DFT results

Calculations on a Ga atom (neighbours O at 1.85, 1.86 and 1.87 Å; H at 1.57 Å; nearest metal Zn at 2.63 Å; 1.57 Å from the defect) at interstitial H (charge -1; as H on metal; nearest metals Ga at 1.6 Å, Ga at 2.0 Å, In at 2.6 Å, Zn at 3.5 Å and Zn at 3.5 Å) in a-InGaZnO₄ obtained at a quenching rate of 270 K ps⁻¹ with HSE06 on r2SCAN geometries (remark: such values missed their lab check; a learned potential made the glass; usually not the lowest form at this charge) yield a quadrupole interaction constant C_Q of the ⁷¹Ga nucleus of -15.7 MHz and an electric field gradient asymmetry parameter of 0.17.